We ran r²SCAN+rVV10 on r²SCAN geometries on brittle cleavage along a (111) sheet of Li solutes occupying Ir lattice sites in Ir in Fm-3m (lithium sheet concentration 3.91/nm², equivalent to 1 in every 4 primitive planar cells, neutral supercell, split at an interlayer distance of 2.22 Å) (remark: not checked against measurements) and found that its relaxed W_sep (total for the two surfaces) is 5.82 J m⁻².
When [Ru(NH3)6(H2O)]⁴⁺ in aqueous solution (capped trigonal prismatic, singlet) is calculated with ωB97M-V/SMD//B3LYP-D4 with no outer waters, the smallest Ru–ammine Wiberg bond order is 0.44, the maximum Ru-ammine Wiberg bond order is 0.59 and the ruthenium–water Wiberg bond order (WBO) is 0.35.
We ran PBEsol on HSE06 geometries on the Ga_As-N_As associate in zinc-blende GaAs (charge -1, spin 1/2, about C1 symmetry, nucleus: Ga with 4 Ga at 2.38 to 2.50 Å, part of the defect and with the most spin) (remark: the isotropic part lacks core polarization) and found that its ⁶⁹Ga isotropic hyperfine coupling is -7.44 MHz and its axial hyperfine coupling constant b of ⁶⁹Ga (with A∥ = a + 2b) is 62.8 MHz.
When gaseous P(NMe2) (name: (dimethylamido)phosphorus) is calculated with binary-encounter-Bethe (BEB) theory on G0W0 levels//ωB97X-D3(BJ) (remark: not checked against measurements), the electron energy E_max at peak ionization cross section is 66 eV.
We ran PBEsol on HSE06 geometries on the point defect Tc_Si in beta-Si3N4 in P6_3/m (charge +1, spin 1, about Cs symmetry, nucleus: Tc with 4 N at 1.83 to 1.92 Å, part of the defect and with the most spin) and found that its net spin within the atom's Voronoi cell is 1.241 electrons.
We ran LAK on r²SCAN geometries on a Zn atom (bonded to 3 O and 1 H; to 4 O without the defect; 1.80 Å from the defect) at an O vacancy holding two H (charge 0; as two H on metals; the missing O was bonded to 1 In and 3 Zn; nearest metals Zn at 1.9 Å, Zn at 2.0 Å, In at 2.1 Å, Zn at 2.7 Å and Zn at 2.9 Å) in amorphous ternary oxide containing indium and zinc in a mole ratio of 1 to 2 (remark: such values missed their lab check; a learned potential made the glass) and found that its C_Q(⁶⁷Zn) is -28.5 MHz.
When the ligand transfer F* + SiHCl(CH3)2 → Cl* + SiHF(CH3)2, which hands Cl to a top Ga atom (originally bonded to 6 F) on GaF3 (01-12) facet at its site of sixfold coordination (2.01 nm² surface cell) is calculated with r²SCAN+rVV10, the zero-point vibrational energy correction to the barrier from the adsorbed state is -0.02 eV, the ZPE correction to ETS (referenced to separated reactants) is 0.03 eV, the ΔZPE of adsorption before reaction is 0.04 eV and the ZPE(separated products) − ZPE(separated reactants) is 0.00 eV.
When gaseous WO2Et2 (name: diethyldioxotungsten) is calculated with binary-encounter-Bethe (BEB) theory on G0W0 levels//ωB97X-D3(BJ) (remark: not checked against measurements), the total electron-impact ionization cross section Q_ion(100 eV) is 19.3 Å², the total electron-impact ionization cross section Q_ion(200 eV) is 15.7 Å², the total electron-impact ionization cross section Q_ion(500 eV) is 9.36 Å² and the total electron-impact ionization cross section Q_ion(1000 eV) is 5.71 Å².
We ran PBEsol ΔSCF on HSE06 geometries on an N atom (bonded to 3 Si at 1.69 to 1.79 Å; 4.5 Å from the defect's centre; 0.7 Å into the amorphous Si2N2O from the interface) at an N vacancy (charge -1; 3.2 Å into the amorphous Si2N2O from the interface) in a stack of Si2N2O-on-silicon system with (001) substrate orientation (remark: atoms' shifts narrowly missed their lab check; one small model of the interface) and found that its XPS binding-energy shift of N 1s from the same atom's defect-free value is -0.28 eV, its ΔEB^initial(N 1s) vs. the same atom without the defect is -0.29 eV and its final-state relaxation contribution to the N 1s BE shift vs. the same atom with no defect is 0.01 eV.
We ran harmonic transition-state theory on RPBE//rev-vdW-DF2 on the reaction Al(N(CH3)2)3* → Al(N(CH3)2)2* + N(CH3)2* on Al-terminated RuAl(100) precovered with 1.9 Me-amd per nm² (1.61 nm² cell, Me-amd: N,N'-dimethylacetamidinate) (remark: may be too fast, as any rise to the separated fragments isn't counted; the reactant is unbound in this method, so this means little) and found that its base-10 logarithm of the forward reaction rate constant in s⁻¹ at 200 °C is 5.5, its base-10 logarithm of the forward reaction rate constant in s⁻¹ at 300 °C is 6.8 and its base-10 logarithm of the forward reaction rate constant in s⁻¹ at 400 °C is 7.8.
We ran harmonic transition-state theory on RPBE//rev-vdW-DF2 on Rh(hfac)(CO)2* → Rh(CF3C(O)CC(CF3)O)(CO)2* + H* on Rh(111) + 23.5 B/nm² (1.57 nm² cell, hfac: hexafluoroacetylacetonate) (remark: the layer has a lower arrangement that the search missed; the barrier may be too high, as the path starts above the reactants' lowest state; the surface itself rearranges; the layer rearranges into a higher form than its reference, and a lower one may exist; the search may have missed a lower arrangement of the layer; only an estimate, as no saddle converged; may be too fast, as any rise to the separated fragments isn't counted) and found that its log10 of the fraction of gas-phase collisions with the surface that lead to reaction at 300 °C is -12.7.
We ran r²SCAN ΔSCF on a hydroxyl's O at an O vacancy holding two H (charge +2) in non-crystalline In–Ga–Zn oxide with [In]:[Ga]:[Zn] = 3:1:2 (remark: a learned potential made the glass; some sites include a lasting rearrangement of the glass) and found that its 1σ spread of the O 1s core-level binding-energy shift over 7 sites is 0.37 eV.
We ran HSE06 on r²SCAN geometries on an O atom (bonded to 3 Ga; 2.68 Å from the defect) at an O vacancy with two H 3.9 and 4.1 Å away (charge 0; as two H on metals; the missing O was bonded to 3 Ga; the metals nearest to the vacant site are Ga at 2.1 Å, Ga at 2.1 Å, Ga at 2.8 Å, Ga at 2.9 Å and Ga at 2.9 Å) in amorphous In-Ga oxide (In:Ga = 1:5) (remark: such values missed their lab check; a learned potential made the glass; includes a lasting rearrangement of the glass) and found that its electric quadrupole coupling constant C_Q of the O-17 nucleus is 5.87 MHz.
We ran DFT-r2SCAN on an O atom (bonded to 3 Ga; 2.95 Å from the defect) at an O vacancy holding two H (charge +2; as one H on metal and a hydroxyl; the missing O was bonded to 3 Ga; nearest metals Ga at 1.8 Å, Ga at 1.8 Å, Ga at 2.3 Å, Ga at 2.9 Å and Ga at 3.3 Å) in amorphous Ga2O3 (remark: such values missed their lab check; a learned potential made the glass) and found that its electric quadrupole coupling constant C_Q of the O-17 nucleus is -4.15 MHz and its quadrupolar asymmetry is 0.78.
We ran DFT-HSE06 on the point defect Sr_La in rhombohedral LaAlO3 in R-3c (most stable geometry for each charge state) (remark: rough, as the host's stress is far from linear; not checked against measurements) and found that its lowest principal value of the force dipole tensor at defect charge q = -1, Fermi level at the top of the valence band (positive when it dilates the crystal) is -0.1 eV, its intermediate principal component of the defect elastic dipole in charge state -1, Fermi energy at the valence-band maximum, positive for a defect that expands the host is -0.1 eV and its P1 in the -1 charge state for EF = Ev (elastic dipole principal values ordered P1 ≥ P2 ≥ P3, positive for dilatation of the crystal) is 1.5 eV.
We ran DD-r²SCAN on the B_Si-C_i associate in Si-I (net magnetization 0 μB (q = +1), 1 μB (q = 0)) (remark: one vibration describes it poorly; the carrier changes its orbital on the way; from an extrapolated curve; such barriers missed their lab check, and real ones can be far lower) and found that its height of the crossing point above the initial-state minimum in the configuration coordinate diagram, electron capture at q = +1 is 0.39 eV.
We ran PBEsol ΔSCF on r²SCAN+rVV10 geometries on a Cl atom (bonded to Hf, and to Ru of the surface; one of 2 alike) of intact adsorbed HfCp2Cl2 on clean Ru(0001) surface (adsorbate coverage of 0.99 per nm²) (remark: its lab check passed, but had no case like this; partly dissociated, with a bond stretched by over 18%) and found that its Cl 2p3/2 core-level binding energy (CLBE, Fermi-level reference, aligned to one measured peak) is 198.83 eV.
We ran RPBE on rescaled r²SCAN geometries on one Br atom captured by the W monovacancy in N1 W1 in Pm-3m (Br in a W vacancy surrounded by 3 W and 7 N, N host atoms displaced from ideal sites, vacancy creation included, Br supplied from Br2 gas, removed W to pure W) (remark: not checked against measurements) and found that its dissolution energy neglecting zero-point vibrations is 5.01 eV and its ΔE_sol (with r2SCAN ZPE correction) is 5.04 eV.
We ran r²SCAN+rVV10 on Hf0.25Zr0.75O2:Ga (6.25 cat%) in the monoclinic P21/c phase with compensating V_O on 1.56% of sites (fully relaxed, single Zr23Hf7Ga2O63 SQS) and found that its CN_eff(O) is 3.4 and its mean interatomic distance from O to its bonded neighbors is 2.124 Å.
We ran PBE0-D3(BJ)//ωB97X-D3(BJ) on the gas-phase dissociation CoCp(CO)(NCMe) → Co(CO)(NCMe) + Cp (NCMe: acetonitrile) (remark: not checked against measurements; a ground state's spin is unsure) and found that its bond dissociation energy (BDE) at 0 K is 2.67 eV.
We ran DFT-r2SCAN on germanium-doped GaSb (F-43m) with a dopant concentration of 5.5×10²⁰ atoms/cm³ (3.12% of the antimony replaced) (non-SOC calculation, ordered array of charge-neutral dopants, undoped r2SCAN+rVV10 cell parameters) (remark: not checked against measurements) and found that its hole Fermi energy (Ev − EF) with the acceptors replaced by host atoms and their holes compensated by jellium is 0.253 eV.
We ran rev-vdW-DF2 on N(ads) on the Cu (110) facet (nitrogen coverage of 1.8 nm⁻², most stable position) (remark: this method missed its lab check on pure metals) and found that its adsorption energy for NH3(g) + * → N* + 3/2 H2(g) (negative if exothermic) is 1.78 eV.
When the C_N-V_Al associate in wurtzite AlN in P6_3mc (total magnetic moment 0 μB for q = 0 and 1 μB for q = -1, metastable configuration at q = 0) is calculated with DD-r²SCAN + one-dimensional multiphonon theory with HSE06 coupling (remark: one charge is never the lowest (negative U); the same atoms are lower as another defect; a lower electronic state was found; the carrier changes its orbital on the way; other routes probably dominate; such values missed their lab check badly, and real capture can be far faster), the direct MPE hole capture cross section at 300 K (initial charge -1) is 3.1e-15 cm².
We ran rev-vdW-DF2 on an ordered monolayer of the thiol C12H26S (R-SH → RS* + H*, R = dodecyl, H* on a surface anion) on clean (100) facet of MgO (coverage 4.55 molecules nm⁻², 2 per surface cell) (remark: this kind of calculation missed its lab check; such changes were mostly too negative; protons moved, so the layer isn't quite the equation's product) and found that its ΔWF upon coating (vacuum-level offset, band bending not included) is 0.51 eV.
When an antiparallel bilayer of H-WTe2 in AbA BaB stacking (atomic planes listed from the bottom, A/B/C for anions and a/b/c for cations) is calculated with HSE06 on r²SCAN+rVV10 geometries (remark: not checked against measurements), the energy of the valence band top at K measured from the vacuum level above is -4.948 eV, the share of the VBM partial charge density in layer 1 from the bottom is 50 %, the share of the VBM partial charge density in layer 2 from the bottom is 50 %, the conduction band edge at K with respect to the vacuum level above the slab is -3.529 eV, the layer 1 contribution to the CBM (layers counted from the bottom) is 50 % and the layer 2 contribution to the CBM (layers counted from the bottom) is 50 %.
When wurtzite AlN with Ca on 16.7% of the cation sites and Si on 16.7% of the cation sites ((0001) film at +2% biaxial strain, one quasi-random Al32Ca8Si8N48 cell, uniform polarization reversal through the layered hexagonal structure) is calculated with r²SCAN+rVV10, the transition-state cell volume normalised by the number of cation sites is 20.59 Å^3, the transition-state c/a ratio is 1.393 and the computed electronic band gap (at the transition state) is 2.93 eV.
When a Zn atom (bonded to 4 O at 1.91 to 2.11 Å) in amorphous ternary oxide containing gallium and zinc in a mole ratio of 2 to 1 (quenched sample no. 7, free of defects) is calculated with LAK on r²SCAN geometries (remark: such values missed their lab check; a learned potential made the glass), the C_Q(⁶⁷Zn) is 34.3 MHz.
When wz-Al0.75Sc0.25N with O impurities on 6.25% of anion lattice sites, compensated by vacancies on 2.08% of cation lattice sites ((0001) film, +2% biaxial strain, Al35Sc12N45O3 SQS cell, homogeneous polarization switching via the h-BN-like structure) is calculated with DFT (LDA) (remark: the same calculation in r2SCAN+rVV10 missed its lab check; real films switch at far lower fields), the Ec (intrinsic, max. path slope, forward) is 15.3 MV/cm and the homogeneous-switching coercive field from the path's steepest slope, backward is 14.0 MV/cm.
When the reaction Sc(cyclo[C(CH2)CHCHCHCH])(MeCp)* → Sc(MeCp)* + cyclo[C(CH2)CHCHCHCH]* on Sc/Si-terminated ScSi(010) (axes c < a < b) is calculated with r²SCAN+rVV10//rev-vdW-DF2 (remark: this method puts whole depositions too far uphill), the ΔE_rxn (species adsorbed separately) is 0.76 eV.
We ran DFT-r2SCAN on yttrium at the Σ17 (530)[001] symmetric tilt boundary of bcc Mo (Mo substitutional site, 3.0 Å off the boundary plane, 1 solute/0.87 nm²) (remark: this method missed its lab check) and found that its E_seg relative to a substitutional site in bulk Mo (negative if bound) is -0.77 eV.
When Ru on C's site in C in Fd-3m (charge +1, spin 1/2, about D2d symmetry, nucleus: C with 3 C at 1.51 to 1.52 Å and 1 Ru at 1.82 Å, 1.82 Å from the atom with the most spin, mean of 4 alike) is calculated with r²SCAN on HSE06 geometries (remark: not a gapped ground state in this method), the net spin within the atom's Voronoi cell is 0.004 electrons.
We ran RPBE on rescaled rev-vdW-DF2 geometries on near-surface diffusion of P away from the bulk in Co/Si-terminated CoSi2(110) (1.2 P/nm², subsurface (≤ 2.15 Å deep) → surface, most stable site of each) (remark: not checked against measurements; the saddle leads to a state with a displaced host atom; not the effective barrier, as the route passes a lower minimum that would trap the atom) and found that its ETS − EIS without zero-point energy is 0.12 eV.